hafnium oxide (HfO₂) in Pca2₁, No. 29, complex of La substituting for Hf and Si substituting for Hf, charge 0, spin 1/2, about C1 symmetry, nucleus: Hf with 7 O at 2.06 to 2.20 Å, 2.14 Å from the atom with the most spin
functional: r²SCAN on HSE06 geometries
remark: a lower, rearranged state exists; the electron may be partly the host's own; the isotropic part lacks core polarization
¹⁷⁷Hf isotropic hyperfine parameter a_iso: -14.2 MHz
dipolar ¹⁷⁷Hf hyperfine coupling constant T (A∥ = a_iso + 2T): -0.52 MHz